Calculations on Sr2ZrTiN4 in P4mm with PET-MAD-S 1.6 (machine-learned potential) yield a bulk modulus of 116 GPa.
Calculations on Ta3SBr7 in Cm (-1.5% uniaxial strain along [010]) with rev-vdW-DF2 yield a volume of 25 Å³ per atom.
Calculations on delafossite CuGaO2 in R-3m (+1.5% uniaxial strain along [11-20]) with GLLB-SC (remark: doubtful) yield a hole mass (harmonic mean over directions) of 2.303 m_e.
With DFT-r2SCAN, we obtain for CsTlHg2Sb2 in P-3m1 a formation energy of -0.2 eV per atom.
Calculations on cubic Laves phase lanthanum dialuminide in Fd-3m, #227 with SevenNet-l3i5 (machine-learned potential) yield a volume of 23 Å³ per atom.
With WC, we obtain for Ba2NiPtSe6 in P-3m1, #164 (remark: doubtful: it includes the strain energy of another functional's geometry) a formation energy of -0.9 eV per atom.
Calculations on BaMnSb in P4/nmm, #129 with DFT (LDA) (remark: not the ground state) yield a density of states within about 0.2 eV of the Fermi level of 0.949 states/eV per atom, a spin polarisation near the Fermi level of -58.59 %, a largest spin moment on one atom of 3.262 μB, a magnetocrystalline anisotropy per volume (positive for an easy axis) of 0.183 MJ/m³ and an orbital moment of the most magnetic element of 0.057 μB.
Calculations on C6H8N10O10 in P-1, #2 (-1.6% equibiaxial strain in (010)) with B3PW91 yield a computed smallest direct gap of 3.914 eV.
Calculations on Ga3Al2P4As in R3m (on the lattice of Ga3Al2P4Sb) with DFT-PBEsol yield a hole mass (harmonic mean over directions) of 0.213 m_e.
With rev-vdW-DF2, we obtain for Zr2SnS6 in P-3m1, #164 (-3.6% equibiaxial strain in (0001)) a hole mass (harmonic mean over directions) of 0.362 m_e, an energy relative to the unstrained cell of 31.25 meV/atom and a mean in-plane stress, positive in tension of -6.429 GPa.
Calculations on In4Sn3 in R-3m, #166 with PET-OMat-S (machine-learned potential) (remark: doubtful: it relaxed to a cell whose proportions differ from the given one's by over 8%) yield an elastic constant C11 of 51.17 GPa, an elastic constant C12 of 30.97 GPa, an elastic constant C13 of 24.17 GPa, an elastic constant C33 of 34.79 GPa and an elastic constant C44 of 21.42 GPa.
Calculations on Mg4GaSn5 in P4/mmm, #123 (ε = +3% along [110], all other strain components zero) with DFT-PBEsol yield a reflectance at 589 nm of 77.08 %, a refractive index at 589 nm of 2.382, an extinction coefficient at 589 nm of 5.489, a refractive index at 193 nm of 0.205 and an extinction coefficient at 193 nm of 1.925.
Calculations on YSc2Al2N5 in C2/m, #12 (-0.5% equibiaxial strain in (001)) with DFT-r2SCAN yield a hole mass (harmonic mean over directions) of 0.484 m_e, an energy relative to the unstrained cell of 0.948 meV/atom and a mean in-plane stress, positive in tension of -2.493 GPa.
Calculations on Co3Ni2Si5 in P4/mmm, #123 with DFT (LDA) yield a density of states within about 0.2 eV of the Fermi level of 0.658 states/eV per atom, a spin polarisation near the Fermi level of -28.34 % and a largest spin moment on one atom of 0.377 μB.
With DFT-HSE06, we obtain for ScCrC2 in P4/nmm, #129 a density of states within about 0.2 eV of the Fermi level of 0.371 states/eV per atom, a shear modulus (Hill average) of 105.6 GPa, a Young's modulus (Hill average) of 272.6 GPa, an elastic constant C11 of 321.1 GPa, an elastic constant C12 of 222.4 GPa and an elastic constant C13 of 91.86 GPa.
Calculations on niobium monoselenide in P-6m2, #187 with optB86b-vdW (remark: doubtful: it includes the strain energy of another functional's geometry) yield a formation energy of -0.6 eV per atom.
With r2SCAN+D3(BJ)-ATM, we obtain for C8H26Al2N4 in P-1, #2 a mean electron effective mass of 1.13 electron masses.
With DFT-PBEsol, we obtain for MgIn2S3 in P-3m1, #164 an elastic constant C33 of 106.6 GPa, an elastic constant C44 of 30.76 GPa, a Poisson's ratio (Hill average) of 0.319, a longitudinal speed of sound in a polycrystal of 4.732 km/s, a transverse speed of sound in a polycrystal of 2.438 km/s and an elastic Debye temperature of 297.1 K.
In the lab, CO2 (I-42d) shows a bulk modulus of 114 GPa (V (partially collapsed β-cristobalite), EOS fit to data up to 120 GPa, XRD equation of state). With Hartree-Fock, we obtain for carbon dioxide-V a bulk modulus of 189 GPa.
Calculations on TiSn3S4Se4 in Pm, #6 (+1.5% strain applied along the [010] axis) with rev-vdW-DF2 yield a volume of 24 Å³ per atom.
Calculations on CsPbBr3 in Cmcm (+2% uniaxial strain along [100]) with DFT-HSE06 yield a computed smallest direct gap of 3.694 eV, an energy relative to the unstrained cell of 1.062 meV/atom and a uniaxial stress, positive in tension of 0.438 GPa.
Calculations on Ta8Ge in I4/mmm, #139 with DFT-PBEsol yield a volume of 17 Å³ per atom.
With DFT-r2SCAN, we obtain for PdPt4 in C2/m (at 4 GPa) a volume of 15 Å³ per atom.
Calculations on Sn2MnSe3S3 in Cm, #8 with HISS yield a net magnetic moment of 0.3 μB per atom.
With PBEsol+SOC, we obtain for Ce3FeIn in Pm-3m, #221 a density of states within about 0.2 eV of the Fermi level of 3.924 states/eV per atom.
With r2SCAN+D3(BJ), we obtain for C4H5NO4S in P-1, #2 (remark: doubtful) a hole mass (harmonic mean over directions) of 6.953 m_e.
With DFT-r2SCAN, we obtain for PbSnO3 in P4/mbm a median energy of the optical transitions of 6.823 eV.
Calculations on SiSSe in P21/c, #14 (+2% strain applied along the [001] axis) with PET-OMAD-S+D3(BJ) (machine-learned potential) yield an energy relative to the unstrained cell of 1.712 meV/atom and a uniaxial stress, positive in tension of 1.188 GPa.
Calculations on Pd2PtCd2O8 in C2/m (on the lattice of Pd2PtZn2O8) with DFT-PBEsol yield a computed band gap of 1.2 eV.
With DFT (LDA), we obtain for CoPd5 in P-62m, #189 (parallel (FM) spin order) a net magnetic moment of 0.7 μB per atom.
With SG4, we obtain for TiNiCu2 in P21/m, #11 (+1% equibiaxial strain in (001)) a density of states within about 0.2 eV of the Fermi level of 0.683 states/eV per atom.
Calculations on CsYbS2 in P63/mmc with DFT-PBEsol yield a volume of 27 Å³ per atom.